{"compound": "Si(100)-(2×1) slab with one NH2 at the same end of every dimer in a row and one H at the opposite end", "system": "C atom (in C9H24HfN3; bonded to 3 H and C; one of 3 alike) of the adsorbed product of the step N-H* + Hf(NEtMe)4 → N-Hf(NEtMe)3* + HNEtMe, coverage 0.85 × 10¹⁴ cm⁻²", "method": "PBEsol ΔSCF on r2SCAN+rVV10 geometries", "remark": "its lab check passed, but had no case like this; the product may have lower forms", "binding energy Eb of the carbon 1s level with respect to the vacuum level of the surface without adsorbates (calibrated to one measured line) [eV]": 289.14}
{"compound": "HfO2 on the In-terminated InAs(001) surface", "system": "Hf atom (bonded to 5 O at 2.00 to 2.11 Å and 1 H at 2.13 Å; 1.9 Å into the amorphous HfO2 from the interface) in a stack", "method": "PBEsol ΔSCF on HSE06 geometries", "remark": "atoms' shifts narrowly missed their lab check; one small model of the interface; the frozen core made Hf's shifts 21% too large in test molecules", "ΔEB(Hf 4f) referenced to the average line position inside the a-HfO2 layer [eV]": -0.39, "initial-state contribution to the Hf 4f core-level shift relative to the mean line inside the amorphous HfO2 [eV]": -0.27, "Hf 4f final-state shift vs. the mean BE inside the a-HfO2 layer [eV]": -0.12}
{"compound": "freestanding HfO2 membrane with (211) faces and 5 cation layers, derived from the antipolar orthorhombic Pbca polymorph", "system": "indexed with a = 10.0 Å, b = 5.2 Å, c = 5.0 Å, clean slab biaxially strained by -1.5%", "method": "r2SCAN+rVV10", "remark": "not checked against measurements; the k-mesh can miss a band edge", "VBM depth below the mean vacuum level of the two faces [eV]": 7.17, "EA (average of both surfaces) [eV]": 2.83, "calculated bandgap (counting any surface states) [eV]": 4.34}
{"compound": "Al-terminated D023 Al3Zr(001) with a flat, clean surface", "system": "terminated with the top layer 2.14 Å above the next (Al/Zr) layer, (1×1) surface cell", "method": "DFT-r2SCAN", "remark": "not checked against measurements", "fraction of electrons undergoing interband reflection": 0.00}
{"compound": "reaction Co(tmeda)(CH3)Cl* → Co(tmeda)Cl* + CH3* on Al/Co-terminated CoAl(110)", "system": "tmeda: tetramethylethylenediamine", "method": "optB88-vdW//rev-vdW-DF2", "remark": "the same calculation in rev-vdW-DF2 missed its lab check", "activation energy from the adsorbed reactant [eV]": 0.04}
{"compound": "4H-SiC", "system": "antisite Si on the C sublattice adjacent to vanadium incorporated on the Si sublattice, 4H polytype, charge +2, Cs symmetry, local vibrational mode: the 2nd highest of 5, mostly of atoms other than the defect's Si, in a phonon gap", "method": "DFT-r2SCAN", "remark": "its lab check passed, but had no case like this", "ω_harm [cm⁻¹]": 705, "wavenumber ν̃ in the harmonic approximation (Si-30 replacing Si-28 on the defect's Si site) [cm⁻¹]": 704}
{"compound": "bcc Mg", "system": "r²SCAN geometry", "method": "LAK + Boltzmann transport with a constant mean free path", "remark": "the same calculation in r2SCAN missed its lab check; the lattice has imaginary phonons at 295 K in one or more functionals", "low-field ordinary Hall constant at 295 K (positive if hole-like) [×10⁻¹⁰ m³/C]": -0.559}
{"compound": "amorphous InGaZnO4 of low density (5.24 g/cm³)", "system": "O atom (bonded to 1 In and 2 Ga; 2.79 Å from the defect) at an O vacancy (charge +2; the missing O was bonded to 2 Ga and 1 Zn; nearest metals Zn at 2.8 Å, Ga at 3.0 Å, Ga at 3.1 Å, Ga at 3.1 Å and Zn at 3.1 Å)", "method": "DFT-r2SCAN", "remark": "such values missed their lab check; a learned potential made the glass; includes a lasting rearrangement of the glass", "electric quadrupole coupling constant C_Q of the O-17 nucleus [MHz]": 5.78, "asymmetry ηQ of the quadrupole coupling tensor": 0.17}
{"compound": "Al", "space_group": "Fm-3m", "system": "Ti on Al's site at the intrinsic stacking fault on (111)", "method": "RPBE on rescaled r2SCAN geometries (VASP)", "remark": "not checked against measurements; the reference site may not be converged", "E_seg at the site nearest the fault plane, negative for binding [eV]": -0.049}
{"compound": "Al(CH3)BrCl adsorbate on Al3Ti(110), Al-terminated", "method": "rev-vdW-DF2", "d(C–H) in the adsorbate [Å]": 1.10, "d(Al–Cl) in the adsorbate [Å]": 2.43}
{"compound": "ruthenium thermal ALD on the Ru(0001) surface by alternating RuCl4 and (CH3)2NNH2 pulses", "system": "doses: 10 Pa for 2 s then 100 Pa for 10 s, with 5 s purges", "method": "a mean-field microkinetic model on r2SCAN+rVV10//rev-vdW-DF2 (worse than guessing on published processes)", "remark": "this model missed its lab check; the precursor may be bound too weakly, as this method favours another spin; no growth of Ru; that may be false, as this functional puts deposition too far uphill", "net Ru loading per cycle at T = 100 °C [atoms/nm²]": 0.00, "net Ru loading per cycle at T = 200 °C [atoms/nm²]": 0.00}
{"compound": "CoCp(CO)2 adsorbed on hydroxylated hexagonal La2O3(0001), with 10.0 OH per nm²", "system": "0.83 intact molecules per nm²", "method": "r2SCAN+rVV10", "remark": "one of several forms of this termination; the surface is metastable, as it has a lower form; a bond of the surface opens", "deformation energy of the surface [eV]": 4.90, "deformation energy of the adsorbate [eV]": 2.78, "adsorbate-surface interaction energy E_int at the adsorbed geometry [eV]": -9.04, "non-local van der Waals contribution to the adsorption energy [eV]": -0.56}
{"compound": "the reaction PH2* → PH* + H* on Mo(110)", "method": "harmonic transition-state theory on optB88-vdW//rev-vdW-DF2", "remark": "the same calculation in rev-vdW-DF2 missed its lab check on barriers", "log10 of the forward rate constant in s⁻¹ at 200 °C": 13.0, "log10 of the forward rate constant in s⁻¹ at 300 °C": 13.0, "log10 of the forward rate constant in s⁻¹ at 400 °C": 13.0, "log10 kb (s⁻¹ per site, unit coverages) at 300 °C": 4.1}
{"compound": "an extra N atom in amorphous Ta4N5", "system": "in one cell, at the most stable site, with nearby atoms Ta 1.98, Ta 1.99, Ta 2.05, Ta 2.07 Å away, without zero-point energy", "method": "PBEsol on rescaled r2SCAN geometries", "remark": "not checked against measurements; a learned potential made the glass", "lowest site solution energy per atom referenced to gaseous N2 [eV]": -1.75}
{"compound": "bare Cu(111)", "system": "ordered monolayer of the carboxylic acid C12H24O2 (R-COOH → RCOO* + ½ H2, R = undecyl), 4.55 molecules per nm², 1 per cell", "method": "optB88-vdW on rev-vdW-DF2 geometries", "remark": "this kind of calculation missed its lab check; such changes were mostly too negative; noisy by about 0.05 eV", "Φ_coated − Φ_uncoated [eV]": -1.01}
{"compound": "PtAl2", "space_group": "Fm-3m", "system": "H migration by the interstitial mechanism, at the highest saddle for diffusion in three dimensions, H next to 2 Al and 2 Pt", "method": "DFT-r2SCAN", "minimum H-Al distance [Å]": 1.75, "minimum H-Pt distance [Å]": 1.99, "distance from H to the nearest ideal Al lattice site [Å]": 1.48, "H hop length [Å]": 2.99}
{"compound": "β-Si3N4(0001) with 6.0 F and 6.0 NH per nm²", "system": "etch step (*N)SiF3 + *Si-F → *N-*Si + SiF4(g), where the two that stay were already bonded before the step (SiF4 leaving, with a neighbour's F; once the site has reacted with 2 HF), 1.50 nm² cell", "method": "rev-vdW-DF2//r2SCAN+rVV10", "remark": "r2SCAN+rVV10 missed its lab check on barriers; a higher saddle may lie on the way; the product is barely a minimum; the saddle covers only part of the step", "reverse reaction barrier with the products still adsorbed [eV]": 0.04}
{"compound": "(B, Y)-codoped w-AlN with B on 12.5% and Y on 12.5% of cation sites", "system": "σ = 0, single SQS configuration, Al36B6Y6N48", "method": "DFT-r2SCAN", "remark": "not checked against measurements", "unit-cell edge length a [Å]": 3.168, "c-axis lattice constant [Å]": 4.999}
{"compound": "[Si(C4H4O6)(OH)3]⁻(aq)", "system": "trigonal bipyramidal, singlet, ligand bound by 1 alcohol O and 1 carboxyl O, protonated at alcohol O and carboxyl O; ligand, in any protonation state: L-tartrate", "method": "ωB97M-V/SMD//B3LYP-D4 with no outer waters", "HOMO level [eV]": -10.088, "LUMO energy (may be a diffuse state) [eV]": 0.726, "solvation free energy (continuum model) [kJ/mol]": -274.4, "electric dipole moment μ (centre-of-mass origin) [D]": 5.18}
{"compound": "gas-phase reaction Cr(triaz)3 → Cr(triaz)2 + triaz", "system": "triaz: 1,3-diisopropyltriazenido", "method": "ωB97M(2)//PBE0-D3(BJ)", "remark": "not checked against measurements", "bond dissociation enthalpy, ΔH_298 [kJ/mol]": 305.9}
{"compound": "amorphous In-Zn oxide (In:Zn = 5:1)", "system": "In atom (bonded to 5 O; 3.64 Å from the defect) at interstitial H (charge +1; as a hydroxyl; nearest metals In at 2.6 Å, In at 2.7 Å, In at 2.9 Å, In at 3.0 Å and In at 3.2 Å)", "method": "LAK on r2SCAN geometries", "remark": "such values missed their lab check, which had only other elements; a learned potential made the glass", "QCC C_Q for In-115 [MHz]": -188}
{"compound": "the gas-phase abstraction SiH3N(CH3)2 + O → SiH2N(CH3)2 + OH", "method": "PBE0-D3(BJ) on a saddle from the learned potential OrbMol-v2", "remark": "not checked against measurements; DFT didn't confirm this saddle", "transition-state electronic energy relative to the separated reactants (triplet path) [kJ/mol]": -28.6}
{"compound": "MoF3(NH2)⁻ + F dissociation channel of electron attachment to an isolated MoF4(NH2) molecule", "method": "PBE0-D3(BJ)//ωB97X-D3(BJ)", "remark": "not checked against measurements", "0 K thermochemical limit for the reaction [eV]": 3.04}
{"compound": "amorphous SiO2 with 4.1 OH per nm²", "system": "reaction O-H* + Ru(chd)(CO)3 → O-Ru(CO)3(chd·H)* (Ru(chd)(CO)3 = tricarbonyl(1,3-cyclohexadiene)ruthenium) at a full inhibitor layer of acetic acid (bound by AcOH + OH* → C2H3O2* + H2O; 3.4 per nm²), less one molecule per cell,, 1.45 nm² cell", "method": "optB88-vdW//r2SCAN+rVV10", "remark": "not checked against measurements; an unconfirmed saddle; one patch of a glass that a learned potential made; the slab has a lower form", "apparent activation energy relative to the separated reactants [eV]": 0.54, "reaction barrier from the adsorbed state [eV]": 1.40, "ΔETS, inhibited minus uninhibited surface, each at its best site [eV]": 0.88}
{"compound": "B-Ta2O5", "space_group": "C2/c", "system": "Se on O's site, on the 8f site with 2 Ta neighbours at a mean 1.92 Å, in the growth that favours it most, with chemical potentials relative to the elements of -0.18 eV for Se and -3.35 eV for O", "method": "r2SCAN with HSE06 band edges", "remark": "not checked against measurements", "ΔEf(q = +4) with the Fermi energy at the VBM [eV]": -7.76, "ΔEf(q = +3) with the Fermi energy at the VBM [eV]": -4.63, "ΔEf(q = +2) with the Fermi energy at the VBM [eV]": -2.77, "ΔEf(q = +1) with the Fermi energy at the VBM [eV]": -0.06, "ΔEf(q = 0) with the Fermi energy at the VBM [eV]": 2.58, "formation energy with the Fermi level at midgap [eV]": 1.72}
{"compound": "N_O defect in a-In-Ga-Zn-O with a cation ratio of In:Ga:Zn = 1:2:1", "system": "at an O site originally bonded to Ga at 1.84 Å, Zn at 1.88 Å, Ga at 1.88 Å", "method": "DFT-r2SCAN", "remark": "a learned potential made the glass; not checked against measurements, and a related check on crystals missed; one site in one model; may include the glass's own relaxation", "charge-state transition level (+1/−1) referenced to the VBM [eV]": 1.35}
{"compound": "an N vacancy near the interface of Al2O3 on Al0.25Ga0.75N(0001)", "system": "6.1 Å into the Al0.25Ga0.75N from interface 2, the N face, (000-1), of Al0.25Ga0.75N against Al2O3, at a site bonded to 1 Al + 3 Ga", "method": "DFT-HSE06", "remark": "one site in one model; shallow levels aren't counted", "energetically favoured charge state with EF at the top of the Al0.25Ga0.75N valence band [e]": 3, "stable charge state at the CBM of Al0.25Ga0.75N [e]": -1}
{"compound": "gaseous Si(nBu)F2", "system": "name: butyldifluorosilicon", "method": "r2SCAN-D4//ωB97X-D3(BJ)", "remark": "not checked against measurements", "vertical ionization potential [eV]": 8.43, "adiabatic ionisation potential (AIP) [eV]": 7.00, "vertical electron affinity EA_v [eV]": 0.72, "vertical detachment energy of the anion [eV]": 1.99}
{"compound": "V_O near the interface of orthorhombic Hf0.5Zr0.5O2 with its (100) face on amorphous Al2O3", "system": "0.7 Å into the amorphous Al2O3 from interface 1, total charge +1, reaction: H in the O vacancy → the vacancy + H on a nearby anion", "method": "DFT-r2SCAN", "remark": "one path at one site in one model; only H's modes are counted; not checked against measurements", "zero-point vibrational energy (ZPVE) correction to the forward barrier height, with H [eV]": -0.049, "ΔZPE of the forward barrier for D [eV]": -0.035, "ΔE_ZPE,rev (H) [eV]": -0.122, "ΔZPE of the reverse barrier with deuterium [eV]": -0.086, "zero-point energy correction to the reaction energy, with hydrogen [eV]": 0.073, "ZPE correction to ΔE_rxn with D in place of H [eV]": 0.051}
{"compound": "amorphous Al2O3 film surface with an areal OH density of 7.2/nm²", "system": "reaction SiH2Cl2 → SiH2Cl* + Cl*, cell footprint 1.11 nm², gas pressure set to 10 Pa", "method": "transition-state theory on optB88-vdW//r2SCAN+rVV10", "remark": "r2SCAN+rVV10 missed its lab check on sticking probabilities; includes a surface proton's move; one patch of a glass that a learned potential made; other bonds change too; the slab has a lower form; with estimated vibrations", "log10 of the forward rate constant from the adsorbed state (s⁻¹) at 250 °C": 7.8}
{"compound": "rock-salt ZrN", "space_group": "Fm-3m, cubic", "system": "r²SCAN geometry", "method": "PBEsol + Boltzmann transport with a constant mean free path", "remark": "the same calculation in r2SCAN missed its lab check", "low-field ordinary Hall constant at 295 K (positive if hole-like) [×10⁻¹⁰ m³/C]": -1.23}
{"compound": "GaN (wurtzite), Y content 16.7% of cation sites", "system": "(0001) growth plane, -3% biaxial strain, disorder represented by a single quasi-random Ga40Y8N48 supercell", "method": "r2SCAN+rVV10", "effective coordination number around Ga": 4.0, "average length of bonds to Ga [Å]": 1.935, "effective coordination number around Y": 4.0, "average length of bonds to Y [Å]": 2.189, "effective coordination number around N": 3.7, "average length of bonds to N [Å]": 1.953}